Calculated properties

Calculations on TiSiO4 in Cmmm, #65 with SevenNet-0 (machine-learned potential) yield a lowest zone-center optical phonon frequency (negative if imaginary) of 163.4 cm^-1. With PET-OMat-S (machine-learned potential), we obtain for Co2Cu2Al in Imm2, #44 a lowest zone-center optical phonon frequency (negative if imaginary) of 133.6 cm^-1.